Compound; Symmetry; System; Method; Remark; Result
Cu; Fm-3m; 1/2⟨110⟩ 60° dislocation, Burgers vector 1/2⟨110⟩, line along ⟨110⟩, glide plane (111), dipole array with cores 22 Å apart; RPBE on PBEsol geometries; not checked against measurements; dislocation line energy (core + elastic) 0.457 eV/Å
monoclinic (P21/c) HfO2 with V on 3.12% of the cation sites and N on 1.56% of the anion sites; -; stress-free, one quasi-random Hf31VO63N cell; LDA; not checked against measurements; E − E_Pca2_1 -50.7 meV per formula unit
gas-phase dissociation MgH(NEtMe) → MgH + NEtMe; -; -; r2SCAN-D4//ωB97X-D3(BJ); not checked against measurements; BDE at 0 K 2.71 eV
elementary step SiBr₃I* + * → SiBr₃* + I* on TaSi₂(101̄2) with Si termination; -; -; r2SCAN+rVV10//rev-vdW-DF2; "not checked against measurements; the surface itself rearranges"; reaction energy E_rxn, non-interacting separate adsorbates -1.59 eV
low-density non-crystalline InGaZnO₄ (mass density 5.24 g/cm³); -; "O atom (bonded to 2 Ga and 1 Zn; 2.81 Å from the defect) at interstitial H (charge +1; as a hydroxyl; nearest metals In at 2.6 Å, Zn at 2.6 Å, Ga at 2.7 Å, In at 2.8 Å and Zn at 2.8 Å)"; HSE06 on r2SCAN geometries; "such values missed their lab check; a learned potential made the glass; the sign means little, as η is near 1"; C_Q(¹⁷O) 4.07 MHz
alpha-aluminium oxide; -; Oᵢ-Oᵢ associate, charge -1, spin 1/2, about C1 symmetry, nucleus: O with 4 Al at 1.83 to 1.99 Å, 2.29 Å from the atom with the most spin; HSE06; this charge is never the stable one; p-orbital spin population in the atom's PAW sphere 0.014 electrons
HfO2; Pca21; interstitial H, net spin 1 μB at charge 0 and 0 μB at charge -1, in a metastable form at charge 0; DD-r2SCAN; one charge is never the lowest (negative U); "mass-weighted displacement ΔQ between charge states 0 and -1 4.57 amu^½ Å; ΔR_max between charge states 0 and -1 0.45 angstrom"
beta-gallia; -; Cᵢ center, charge +3, spin 1/2, about Cs symmetry, nucleus: C with 3 O at 1.35 to 1.37 Å, part of the defect and with the most spin; r2SCAN on HSE06 geometries; this charge is never the stable one; local spin population from Voronoi analysis 0.575 electrons
diamond cubic Si; Fd-3m; interstitial Ru, charge 0, spin 1, about Td symmetry, nucleus: Si with 4 Si at 2.33 to 2.39 Å and 1 Ru at 2.44 Å, 2.44 Å from the atom with the most spin, mean of 4 alike; HSE06; the isotropic part lacks core polarization; "eigenvalue of A(²⁹Si) closest to zero -0.01 MHz; intermediate-magnitude principal value of the ²⁹Si hyperfine tensor -12.2 MHz; silicon-29 hyperfine interaction along the principal axis of strongest coupling -12.2 MHz"
Ti(CH3CH(CH3)O)(CH3C(CH3)O) adsorbed on Si/Ti-terminated C54-TiSi2(131) (axes a < b < c); -; -; rev-vdW-DF2; -; maximum Ti-C bond length within the adsorbate 2.62 angstrom
reaction [Ge(H₂PO₄)(OH)₃(H₂O)] + H₃PO₄ ⇌ [Ge(H₂PO₄)₂(OH)₂(H₂O)] + H₂O in aqueous solution; -; ligand, in any protonation state: phosphate; PBE0-D3(BJ)/SMD//B3LYP-D4 with no outer waters; not checked against measurements, and ωB97M-V/SMD's mean absolute error on binding constants is 8.1 log units; decadic logarithm of K_eq at 25 °C 1.4
polar o-phase (Pca21) ZrO₂ (001) film with 6 layers of metal ions and vacuum on both sides; -; polar axis c, with 1 × (O added as a peroxide) on each face per 27 Å² cell, faces named by its polarization as cut; HSE06 on r2SCAN+rVV10 geometries; "not checked against measurements; the film left that phase as it relaxed, and what it became depends on the search; rough, as the bare film leaves this phase"; surface peroxide formation energy E_f per extra O atom (bare slab reference, O₂ reservoir, negative if favorable) 0.064 eV
polar orthorhombic (Pca21) ZrO2 with Ce on 6.25% of the cation sites, with the dopants filling adjacent cation planes in turn, normal to the polar phase's c axis; -; stress-free, Zr30Ce2O64 cell, uniform polarization reversal through the tetragonal structure; r2SCAN+rVV10; not checked against measurements; "energy barrier to polarisation reversal, ΔE_b 29.3 meV per formula unit; end-point energy difference of the switching path (final minus initial) at fixed dopant arrangement 0.0 meV per formula unit; ferroelectric polarization P_s along c, half of the total reversal 2P_s 50.9 μC cm⁻²"
CH₃CH(CH₃)CH₃(a) → CH₃C(CH₃)CH₃(a) + H(a) on TiN(100)-N/Ti; -; -; optB88-vdW//rev-vdW-DF2; the same calculation in rev-vdW-DF2 missed its lab check; "activation barrier relative to the adsorbed reactant 1.62 eV; energy of the activated complex relative to the reactant in the gas phase 1.10 eV"
MoO₂/Mo(111) adsorption system; -; -; RPBE//rev-vdW-DF2; the same calculation in rev-vdW-DF2 missed its lab check; "adsorption energy, with more negative values meaning stronger binding -5.93 eV; formation energy E_f with respect to solid molybdenum and gaseous H₂O and H₂ -2.35 eV"
rutile SnO2; P42/mnm; Ti on Sn's site, charge +1, spin 1/2, about C2v symmetry, nucleus: Sn with 6 O at 2.05 to 2.10 Å, 4.76 Å from the atom with the most spin; HSE06; -; local spin population from Voronoi analysis 0.000 electrons
RuCl(ad) + H(ad) → Ru(ad) + HCl(ad) on Ru(0001); -; -; optB88-vdW//rev-vdW-DF2; this method puts whole depositions too far uphill; reaction energy E_rxn, non-interacting separate adsorbates 1.85 eV
4H-silicon carbide; P6₃mc, no. 186; F_C center, 4H polytype, charge +2, spin 1/2, on the quasi-cubic site of C, about Cs symmetry, nucleus: Si with 4 C at 1.87 to 1.89 Å, 3.08 Å from the atom with the most spin; HSE06; "this charge is never the stable one; the isotropic part lacks core polarization"; "isotropic HFCC of ²⁹Si -25.4 MHz; ²⁹Si anisotropic HFCC A_aniso (A∥ = A_iso + 2A_aniso) -0.71 MHz"
a shorted capacitor of tetragonal (P4mm) BaTiO3 (001) between Rh(001) electrodes; -; 16 cation planes thick, ending in TiO2 below and BaO above, fcc Rh strained to fit the film, abrupt single-domain model, polarized toward the top interface; LDA on r2SCAN+rVV10 geometries; "not checked against measurements; a band edge may be pinned at the Fermi level"; out-of-plane electric field in the film (negative when opposite to the polarization) 0.9 MV/cm
gaseous F3NO; -; name: trifluoramine oxide; ωB97M-V//ωB97X-D3(BJ); -; "O 2p contribution to the hole orbital after ionisation without geometry relaxation 67 %; F 2p contribution to the hole orbital after ionisation without geometry relaxation 30 %; root-mean-square (RMS) radius of the orbital from which the electron is removed in vertical ionization 1.3 angstrom"
CH₂C* → CHC* + H* on Ir(111); -; -; RPBE//rev-vdW-DF2; not checked against measurements; reaction energy E_rxn, non-interacting separate adsorbates 0.75 eV
HCO* → CO* + H* on Rh(211); -; -; RPBE//rev-vdW-DF2; not checked against measurements; reaction energy E_rxn, non-interacting separate adsorbates -1.36 eV
SiH₂(OH)⁻ formation through loss of neutral OH in DEA to gaseous SiH₂(OH)₂; -; -; CCSD(T)//ωB97X-D3(BJ); not checked against measurements; thermodynamic threshold energy at 0 K 4.46 eV
proton dissociation step [Mn(NH₃)(H₂O)₅]^2+ <=> [Mn(NH₃)(OH)(H₂O)₄]^+ + H^+ in water; -; -; r2SCAN-D4/SMD//B3LYP-D4 with 12 explicit outer waters; "the same calculation in ωB97M-V/SMD missed its lab check; the method's mean absolute error on like measurements is 2.6 log units"; −log K_a at 25 °C 6.7